DFT results

compound  space group  system  functional  remark  result
4H-silicon carbide  P63mc  defect pair of an As substitutional on Si and a F substitutional on C, ground-state configuration in each charge state  DD-r²SCAN  not checked against measurements  donor level (+1/0) above Ev 2.71 eV; ∂(ε(+1/0) − E_VBM)/∂P 0 meV/GPa; linear pressure coefficient of E_CBM − ε(+1/0) 3 meV/GPa
monoclinic HfO2  P21/c  F on O's site next to interstitial H, on the O site with 3 Hf neighbours at a mean 2.08 Å, net spin 0 μB at charge +2 and 1 μB at charge +1  DD-r²SCAN  one charge is never the lowest (negative U); the pair isn't bound at some charges  double donor level (+2/+1) above Ev 5.83 eV; double donor level (+2/+1) below Ec 0.75 eV